When near-interface H interstitial in the o-HfO2(100)/a-SiO2 stack (amorphous SiO2 layer, 0.8 Å away from interface 2, bonded to 1 oxygen when the charge is +1 and to 2 hafnium when it is -1) is calculated with r2SCAN meta-GGA (remark: one site in one model; shallow levels aren't counted; its depth differs with its charge), the stable charge state (EF at VBM of orthorhombic HfO2) is 1 e and the favored charge state at EF = EC of orthorhombic HfO2 is -1 e.